At the r2SCAN level, Li(Zn) in FeZn2Al6 (#157) (1 in 12) shows a D(E) averaged from about 0.4 eV below to about 0.4 eV above EF of 0.395 states/eV per atom.
At the PBEsol+DMFT level, Ti2MoNi (#123) shows a computed band gap of 0.0 eV.
At the PET-OMAD-S (machine-learned potential) level, Zr2PtPdAlGa (#38) shows a cell volume per atom of 17 Å3/atom.
At the PBEsol level, Al2PAs (#122) shows a B0 of 79 GPa.
At the HSE06+D3(BJ) level, neutral Te(i) in Ga8Te3SeS4 (#1) (32-atom cell) shows a computed largest energy gap near the Fermi level of 1.233 eV and a computed energy gap between occupied and unoccupied states of 1.233 eV.
At the r2SCAN+rVV10 level, the (100) facet of Cs2OsO2Cl4 (#139) (7.2 Å film) shows a surface formation energy of 0.2 J/m^2.
According to r2SCAN, Ca2Ni3GaSi4 (#21) has a D(E) averaged from about 0.4 eV below to about 0.4 eV above EF of 0.383 states/eV per atom.
According to PBEsol, As(Al) in MoSi2-type Au2Al (1 in 9) has a substitutional energy of 1.7 eV.
At the r2SCAN level, the (100) facet of Ba2HfS2Se2 (#139) (9.8 Å film) shows an electron affinity (EA) of 3.1 eV.
At the PBEsol level, B4PAs2Sb (#160) shows a minimum optical phonon frequency ω_min at the Γ point (imaginary modes negative) of 89.72 1/cm.
At the HSE06 level, a (100) slab of WPd3 (about 9 Å thick ({0001} on the underlying hexagonal axes), with Pt for the outermost Pd) shows a work function φ of 5.4 eV.
At the r2SCAN level, Pt(Ca) in cubic pyrochlore calcium pyrotantalate (1 in 8) shows a cell length a of 10.46 angstrom, an average nearest-neighbor distance at the 2-coordinate dopant site of 1.998 angstrom and a per-atom volume change ΔV/V0 of 0.082 %.
According to WC, a neutral Ar interstitial in ScIrBi (F-43m) (24-atom cell, from the pure elements) (remark: doubtful: it includes the strain energy of another functional's geometry) has a defect formation enthalpy ΔHf of 3.8 eV.
At the LDA level, a (001) slab of CrP4 (chromium tetraphosphide) (about 11 Å thick, with Sb for the outermost P) shows a work function φ of 4.7 eV.
At the PBEsol level, Cs4RhO4 (#87) (remark: not the ground state) shows a cell volume per atom of 24 Å3/atom.
According to PET-OMAD-S (machine-learned potential), KAuTe2 (P4/mbm) has a minimum optical phonon frequency ω_min at the Γ point (imaginary modes negative) of 13.10 1/cm.
According to SCAN+rVV10, Co(Rh) in Mg3Rh3In (#166) (16.7% Co) has a D(E) averaged from about 0.4 eV below to about 0.4 eV above EF of 0.455 states/eV per atom.
At the r2SCAN level, the (11-20) facet of Cd2ZnS2Te (#156) (4.1 Å film) shows an E_vac − E_VBM of 6.1 eV.
According to HISS, Ba3ZnN2O (#123) has a computed band gap of 1.6 eV.
According to N12, neutral v(P) (site 1 of 2) in B3P2As (#156) (24-atom cell, from the pure elements) (remark: doubtful: the cell, or its vacuum, may be too small for this result) has a defect formation enthalpy ΔHf of 4.8 eV.
According to TASK, a two-dimensional (2D) nanosheet of Sn2NiF6 (#147) (2 layers) has an E_vac − E_VBM of 6.7 eV.
At the PET-OMat-S (machine-learned potential) level, FeNi4Al3 (Cmmm) (remark: not the ground state) shows a Hill shear modulus of 55.78 GPa, an E_VRH of 150.1 GPa, a maximum zone-centre phonon frequency ω_max of the modelled cell of 350.1 1/cm, a Poisson's ratio (Hill) of 0.345, a longitudinal sound velocity vl (polycrystalline) of 6.036 km/s and a transverse sound velocity vt of the polycrystalline aggregate of 2.934 km/s.
At the HSE06 level, Sc2Hf3ZrZn6 (#107) shows a D(E) averaged from about 0.4 eV below to about 0.4 eV above EF of 0.471 states/eV per atom and an excess enthalpy over a mechanical mixture of P4/mmm ScZr2Zn3 and P4/mmm ScHf2Zn3 of -0.592 meV per atom.
At the HSE06 level, neutral v(Sc) in ScPdNi4 (#216) (24-atom cell, from the pure elements) (remark: doubtful: it includes the strain energy of another functional's geometry) shows a defect formation enthalpy ΔHf of 5.5 eV.
According to PET-OMat-S (machine-learned potential), MnFe3PtPd (Pmm2) (remark: without LO-TO splitting) has an ω_max(Γ) of 252 1/cm.
At the r2SCAN+D3(BJ) level, Br(Se) in a sheet of Pd2Te2SeS (1 in 4) shows a cell length a of 3.814 angstrom, a thickness d from the bottommost to the topmost atom of 8.013 angstrom, an average nearest-neighbor distance at the 3-coordinate dopant site of 2.725 angstrom and a change in the in-plane area per atom of -0.370 %.
According to PBEsol, the (11-20) facet of CsPrS2 (#166) (4.2 Å film) has an electron affinity (EA) of 3.0 eV.
At the PBEsol level, BaBi3 (#12) shows a ΔHf of -0.5 eV atom⁻¹.
At the LDA+U level, La7NdRh2Ag6 (Fmm2) shows a D(E) averaged from about 0.4 eV below to about 0.4 eV above EF of 0.909 states/eV per atom, an electron spin polarization in an energy window around EF of 4.73 % and a largest single-site spin moment (m_max) of 3.687 μB.
According to r2SCAN, the (010) surface of YSbS3 (P21/m) (6.1 Å film) has an E_vac − E_VBM of 5.7 eV.
At the PBEsol level, a (110) film of LaScAgGa (about 13 Å thick, with In for the outermost Ga) shows an average distance from each atom to its closest neighbor of 2.919 angstrom, a thickness d from the bottommost to the topmost atom of 10.80 angstrom and a distance from a substituted site to the nearest host atom in the film of 3.043 angstrom.
According to PBEsol, TiAl3Ir4Co16 (#215) has a ΔHf of -0.1 eV atom⁻¹.